DFT results

Formula; Space group; Case; Theory; Remark; Result
gas-phase dissociative electron attachment e⁻ + GaMe3(AsH3) → GaMe2(AsH3) + CH3⁻; -; -; PBE0-D3(BJ)//ωB97X-D3(BJ); not checked against measurements; 0 K thermochemical limit for the reaction 3.20 eV
one Zn atom on free-standing pristine monolayer 1T-PtSe2; -; where it lands, in a periodic sheet of 48 atoms; r2SCAN+rVV10; -; "HOMO level, with the atom-side vacuum level as zero -5.28 eV; E_LUMO − E_vac (atom side) -4.15 eV"
H(ads) on tetragonal MoSi2(112) with Si termination and 9.7 N(ads) per nm² already present; -; supercell area of 1.24 nm²; RPBE//rev-vdW-DF2; "the same calculation in rev-vdW-DF2 missed its lab check on clean surfaces; the surface itself rearranges; the layer rearranges into a lower form than its reference; may include a further rebuilding of the surface"; "ΔEf (vs. H2(g)) -0.53 eV; change in E_ads with respect to the pristine surface (positive = less strongly bound) -0.05 eV"
NbP2; C2/m; -; RPBE//rev-vdW-DF2; not checked against measurements; heat of formation (from solid Nb and black phosphorus) -0.70 eV atom⁻¹
a-InGaZnO4 at a low density of 5.24 g/cm³; -; "In atom (neighbours O at 2.10, 2.12, 2.20 and 2.33 Å; nearest metal Zn at 3.15 Å; 2.35 Å from the defect) with the most spin in its sphere at an O vacancy holding one H (charge 0; as H on metal; the missing O was bonded to 1 In, 1 Ga and 1 Zn; nearest metals Ga at 1.9 Å, Zn at 2.3 Å, In at 2.3 Å, Zn at 2.7 Å and In at 3.2 Å)"; LAK on r2SCAN geometries; "not checked against measurements; a learned potential made the glass; it may ionize in a larger cell; the isotropic part lacks core polarization; this form is never the stable one in HSE06"; "isotropic part of the ¹¹⁵In hyperfine tensor 7016 MHz; principal value of A(¹¹⁵In) with the smallest magnitude 6923 MHz; principal value of A(¹¹⁵In) with the second-largest magnitude 6934 MHz; ¹¹⁵In HFCC (largest-magnitude principal component) 7192 MHz"
adatom of aluminum on the P6/mmm Zr4Al3(10-10) surface with zirconium as the topmost layer; -; ideal surface with the energetically preferred termination; PBEsol; the same calculation in r2SCAN missed its lab check on pure metals' adatoms; "energy barrier to migration parallel to [001] 0.94 eV; diffusion activation energy Q = E_f + Em along [001], stoichiometric crystal at 300 °C 1.64 eV; Em (⊥ [001]) 1.17 eV; Arrhenius activation energy for diffusion (formation + migration) at right angles to [001], stoichiometric material at 300 °C 1.87 eV"
isolated slab with 6 metal-atom layers built from bulk ferroelectric Pca21 Hf0.5Zr0.5O2 in the (010) orientation; -; c as the polar axis, Hf layers alternating with Zr layers, each surface carrying 2 adsorbed H2O per 27 Å²; r2SCAN+rVV10; not checked against measurements; "relative change in interlayer spacing from the bulk value for cation layers 1 and 2 (layer 1 at the surface, mean of the two faces) -1.4 %; relative change in interlayer spacing from the bulk value for cation layers 2 and 3 (layer 1 at the surface, mean of the two faces) 0.0 %; relative change in interlayer spacing from the bulk value for cation layers 3 and 4 (layer 1 at the surface, mean of the two faces) -0.4 %"
wurtzite-structure (B4) CoO(0001) with 5.7 bridging OH per nm², standing in for the native oxide of cobalt; -; "reaction [C6H6N]* + Ru(EtCp)2 → EtCp* + [C6H6N]Ru(EtCp) (Ru(EtCp)2 = bis(ethylcyclopentadienyl)ruthenium) at a full inhibitor layer of aniline (bound by aniline + OH* → C6H6N* + H2O; 3.6 per nm²), less one molecule per cell,, surface cell area 1.40 nm²"; optB88-vdW//r2SCAN+rVV10; "not checked against measurements; this method nearly closes the oxide's gap"; reaction energy from the separated reactants to the separated products 2.79 eV
alpha-quartz SiO2; P3221; B on Si's site next to interstitial F, charge -1, C1 symmetry, local vibrational mode: the 2nd highest of 4; r²SCAN; its lab check passed, but had no case like this; isotopic shift Δν in the harmonic approximation (¹⁰B relative to ¹¹B at the B atom of the defect) 37.7 1/cm
(2×1) phase of Br-covered Si(001); -; neutral Ge atom on Si's site, 2.36 nm² supercell; RPBE//r2SCAN+rVV10; r2SCAN+rVV10 missed its lab check; sixth-layer segregation energy, referenced to the ninth layer, negative if favourable 0.00 eV
single gas-phase pair of neutral Se and Cs atoms; -; lowest-lying state found, classical elastic scattering, repulsive part of the interaction, vs. relative kinetic energy; scalar-relativistic MP2; not checked against measurements; "transport cross-section σtr at E = 100 eV 5.44 Å²; transport cross-section σtr at E = 300 eV 3.32 Å²"
gaseous Ru(guan)2; -; guan: N,N'-diisopropyl-2-dimethylamidoguanidinato; ωB97M-V//PBE0-D3(BJ); -; ground-state multiplicity 3
Al(C2H5)I2 adsorbed on Al-terminated Al3Ti(110); -; -; optB88-vdW//rev-vdW-DF2; the same calculation in rev-vdW-DF2 missed its lab check on binding energies; "G_ads (harmonic), 10 Pa, 200 °C -0.65 eV; G_ads (harmonic), 10 Pa, 300 °C -0.37 eV; G_ads (harmonic), 10 Pa, 400 °C -0.09 eV"
perovskite-type SrTiO3 in which lanthanum replaces 1 of the strontium atoms and aluminum replaces 1 of the titanium atoms in 4 formula units; -; lowest-energy configuration found, zero stress, space group P2, pseudocubic axes with a ≤ b ≤ c; r2SCAN+rVV10; "not checked against measurements; functionals disagree on whether it's polar; omits the quantum motion that keeps real SrTiO3 non-polar; includes local shifts around the defects"; "average polar shift of Ti in the a direction 0.000 Å; mean polar displacement Δ_Ti along b 0.000 Å; mean Ti polar displacement along the c axis 0.006 Å; ionic polarization calculated from formal charges 0.4 μC/cm²"
wurtzite BeO; -; Co_i center; DD-RSH-CAM; "a lower state may be missing; the guest may have taken a host atom's site; less sure for a partly filled d or f shell; the host's gap may be too wide; this method missed its lab check"; "charge-state transition level (3+/2+) referenced to the VBM 1.75 eV; charge-state transition level (3+/2+) under the CBM 9.92 eV; charge-state transition level (2+/+) referenced to the VBM 5.88 eV; charge-state transition level (2+/+) under the CBM 5.80 eV"
gaseous CoF4⁺; -; septet, cation of: cobalt tetrafluoride; PBE0-D3(BJ)//ωB97X-D3(BJ); "the triplet is spin-contaminated, so the true gap may differ much; a ground state's spin is unsure"; electronic energy of the triplet relative to the septet 0.34 eV
amorphous Al2O3 with 7.2 OH/nm²; -; "MoCl5 adsorbed on a full inhibitor layer of hexanethiol (bound by HexSH + OH* → C6H13S* + H2O; 4.5 per nm²), less one molecule per cell,, 1.11 nm² supercell, gas pressure 10 Pa"; transition-state theory on r2SCAN+rVV10; "not checked against measurements; one patch of a glass that a learned potential made; the slab has a lower form; with estimated vibrations"; common logarithm of the fraction of sites occupied by the intact molecule at equilibrium at 400 °C, disregarding reactions -6.8
CaSi2; R-3m; 0.2 at.% Si-rich; r2SCAN + dilute-defect thermodynamics; "this method missed its lab check on diffusion in compounds; a lower path may exist; may not be converged with the cell's size"; total effective activation energy Qc for diffusion parallel to the c axis by the Ca antisite/vacancy defect pair at 300 °C, sum of formation and migration terms 9.32 eV
surface reaction C2H5* + O* ⟶ C2H4* + OH* on the Rh(211) slab; -; -; rev-vdW-DF2; not checked against measurements; reaction energy E_rxn, non-interacting separate adsorbates -0.54 eV
In2O3 in the amorphous phase; -; O atom (bonded to 4 In at 2.12 to 2.30 Å), pristine structure from quench run 1; r²SCAN; "such values missed their lab check; a learned potential made the glass"; "C_Q(¹⁷O) 2.09 MHz; η (EFG) 0.41"
(In, Cl) co-doped rutile TiO2 with 2 In replacing Ti and 2 Cl replacing O in 8 formula units; -; lowest arrangement found, stress-free, space group Imma, the ideal rutile cell's axes a ≤ b; r2SCAN+rVV10; "this method missed its lab check; undoped rutile TiO2 comes out much too soft"; "soft-mode frequency (E ∥ a) 71 1/cm; soft TO mode frequency for E ∥ b 71 1/cm; frequency of the soft mode polarized along c 214 1/cm; soft-mode share of the a-axis lattice permittivity 0.73; soft-mode share of the b-axis lattice permittivity 0.73; c-axis soft-mode contribution normalized to the c-axis ionic dielectric constant 0.17"
reaction Al(CH3CH(CH2)CH3)2(Me-amd)* → Al(CH3CH(CH2)CH3)2* + Me-amd* on Al-terminated θ-CuAl2(001); -; Me-amd: N,N'-dimethylacetamidinate; RPBE//rev-vdW-DF2; this method puts whole depositions too far uphill; reaction energy E_rxn, non-interacting separate adsorbates -0.42 eV
single gas-phase pair of neutral Nb and Xe atoms; -; lowest state found, a positive value means Xe is the positive end of the dipole; scalar-relativistic r2SCAN; -; "electric dipole moment at an internuclear distance of 2.4 Å 1.05 D; electric dipole moment at an internuclear distance of 2.6 Å 1.45 D; electric dipole moment at an internuclear distance of 2.8 Å 1.66 D; electric dipole moment at an internuclear distance of 3 Å 1.68 D"
amorphous phase of In-Ga-Zn-O with 1:1:2 cation stoichiometry; -; "Zn atom (bonded to 4 O; 3.95 Å from the defect) at an O vacancy (charge 0; the missing O was bonded to 3 In and 1 Zn; nearest metals In at 1.8 Å, Zn at 1.8 Å, In at 2.2 Å, In at 2.9 Å and Zn at 3.7 Å)"; LAK on r2SCAN geometries; "such values missed their lab check; a learned potential made the glass"; ⁶⁷Zn C_Q 21.7 MHz